| formula | symmetry | system | theory | remark | result |
|---|---|---|---|---|---|
| TaSnS₂Se₂ | P3̄m1, trigonal | substitutional Sb on the S site, site fraction 1/8 | rev-vdW-DF2 | - | energy of substitution 2.00 eV |
| Ra₂VNbO₆ | I4/mmm, tetragonal | substitutional Gd on the Ra site, site fraction 1/6 | SOGGA | not the ground state; doubtful: it includes the strain energy of another functional's geometry | energy of substitution -0.41 eV |
| Y₄Ir₂Pd | R3̄m, rhombohedral | (0001)-oriented surface, 15.6 Å thick film | vdW-DF-C09 | - | average DOS within approximately ±0.2 eV of the Fermi level 0.588 states/eV per atom |
| MgAgCl3 | P-31m | Cu substituting for Mg, 1 in 6 | DD-r2SCANH | doubtful | calculated largest eigenvalue gap in the neighborhood of the Fermi level 4.073 eV |
| Ca₂GeS₄ | P2₁, monoclinic | neutral S vacancy defect (site 1 of 4), 28-site supercell | DFT (r2SCAN) | - | calculated largest eigenvalue gap in the neighborhood of the Fermi level 2.472 eV; calculated ε(lowest unoccupied) − ε(highest occupied) 2.472 eV |
| Nb₂WReSe₈ | Pmm2, orthorhombic | substitutional Ta on the Re site, site fraction 1/4 | DFT (r2SCAN) | - | average DOS within approximately ±0.4 eV of the Fermi level 0.305 states/eV per atom; spin polarization near the Fermi level -27.92 %; highest spin moment of any atom 0.497 Bohr magnetons |
| InSc₃O₆ | Cm, monoclinic | substitutional Zn on the Sc site (site 1 of 3), 16.7% Zn-doped | WC | - | total spin magnetic moment of the cell 1 Bohr magnetons; highest spin moment of any atom 0.195 Bohr magnetons |
| K₂C₄N₄IBr | C2/m, monoclinic | - | hybrid DFT (HSE06) | - | calculated electronic band gap 6.09 eV |